Computed values

formula & case & theory & remark & normalized line resistance vs. a Cu line with a 1 nm liner, 10 nm wide trench & normalized line resistance vs. a Cu line with a 1 nm liner, 20 nm wide trench & normalized line resistance vs. a Cu line with a 1 nm liner, 50 nm wide trench \\
\hline
polycrystalline bcc Mo interconnect line with no liner & aspect ratio of 2, T = 295 K, totally diffuse walls, grain length matching line width & r2SCAN + a Boltzmann-Landauer line model & not checked against measurements; some of the line model's inputs missed their lab checks; the comparison may favor copper; the grain boundaries' resistance may not be converged & 1.52 & 2.03 & 2.55 \\